## Sr3Al2SnSi [Imm2]
r²SCAN results
CIELAB lightness L*: 72
CIE a*: -1
color parameter b*: -1
chroma in the CIE L*a*b* colour space: 2

## Mg8Ir2Pd [Immm]
r²SCAN results
CIELAB lightness L*: 82
CIE a*: -1
color parameter b*: 7
chroma in the CIE L*a*b* colour space: 7